| Crystal | Space group | System | Theory | net spin moment [Bohr magnetons per atom] |
|---|---|---|---|---|
| La6IrO12 | R-3 | +2.4% uniaxial strain along [0001], other dimensions held | r²SCANh | 0.2 |
| GdGa3O6 | R3 | +2.4% uniaxial strain along [0001], other dimensions held | RS-DDH | 0.7 |